Cs4TaV3N8 (P-4m2) by DFT (PBEsol) → ΔE_f -0.91 eV per atom
SnGeTe2 (R-3m) by DFT (PBEsol) → ΔE_f -0.18 eV per atom
C18H12N2Te2 (C2) by DFT (LDA) (remark: doubtful: it includes the strain energy of another functional's geometry) → ΔE_f 0.12 eV per atom
SrMg5Se6 (C2/m) by vdW-DF2 (remark: doubtful: it includes the strain energy of another functional's geometry) → ΔE_f -1.46 eV per atom
Ti2Nb2FeAl7 (Imm2) by PET-OMat-S (machine-learned potential) → ΔE_f -0.36 eV per atom
GaIn3AlN5 (Imm2) by DFT (r2SCAN) → ΔE_f -0.45 eV per atom
Pb3SeTe2 (Immm) by PET-OMAD-S (machine-learned potential) → ΔE_f -0.42 eV per atom
MgV2Se4 (C2/m) by DFT (r2SCAN) → ΔE_f -0.98 eV per atom
KBi2NbO6 (R3) by DFT (LDA) → ΔE_f -2.09 eV per atom
Li2Ba2SbBi (P-6m2) by hybrid DFT (HSE06) → ΔE_f -1.05 eV per atom
Ag4Tl4S6TeSe (P1) by PET-MAD-S 1.6 (machine-learned potential) → ΔE_f -0.24 eV per atom
Rh2Cu4Al (C2/m) by DFT (PBEsol) → ΔE_f -0.20 eV per atom
Sc8Si2N2Se3S (C2/m) by DFT (r2SCAN) → ΔE_f -1.56 eV per atom
MgMn7S4Se4 (P3m1) by DFT (PBEsol) (remark: not the ground state) → ΔE_f -0.42 eV per atom
Fe3Ga2Si4 (Cmcm) by DFT (PBEsol) → ΔE_f -0.44 eV per atom
Ni8N (Fm-3m) by MACE-MPA-0 (machine-learned potential) → ΔE_f 0.04 eV per atom
Sc2Bi2Sb2Se9 (Cm) by rev-vdW-DF2 → ΔE_f -0.78 eV per atom
CdCuTiSe4 (I-4) by DFT (LDA) → ΔE_f -0.46 eV per atom
HgZn4Se2Te3 (R3m) by hybrid DFT (HSE06) → ΔE_f -0.60 eV per atom
Y3Lu3Ta2O14 (C2) by MACE-MPA-0 (machine-learned potential) → ΔE_f -3.60 eV per atom
nickel monoaluminide (NiAl) (Pmmn) by DFT (r2SCAN) → ΔE_f -0.63 eV per atom; vs observed: NiAl (Pm-3m): formation enthalpy = -118 kJ/mol (ordered)
Pb3Cd2S5 (R3m) by hybrid DFT (HSE06) (remark: doubtful: it includes the strain energy of another functional's geometry) → ΔE_f -0.59 eV per atom
TiMo3SSe7 (Pm) by vdW-DF2 → ΔE_f -0.68 eV per atom
Cd2Pb2S2SeTe (Amm2) by DFT (LDA) (remark: doubtful: it includes the strain energy of another functional's geometry) → ΔE_f -0.37 eV per atom